DFT results

Within PBEsol, the (110) surface of B2 NiAl [Pm-3m] (10.1 Å film) is found to have a mean NN distance of 2.439 Å, a slab thickness between the outermost nuclei of 8.243 Å and a closest atom–atom distance of 2.391 Å.
When AgCl (Fm-3m) is measured, the electron affinity is 3 eV. Within PBEsol, the NaCl-type silver chloride (001) surface (21.8 Å slab) is found to have a conduction band minimum below the vacuum level of 4.54 eV.
the CoFe (11-20) surface [No. 187] (4.8 Å slab) was studied in PET-OMat-S (machine-learned potential), where its surface formation energy equals 2.33 J/m^2.
A neutral missing titanium atom in titanium nitride (TiN) (simulation box of 32 atoms) was studied in PBEsol, where its mean radial shift ⟨Δr⟩ of the defect's first neighbours (negative if inward) equals 0.036 Å and its maximum change in position of a host atom equals 0.060 Å.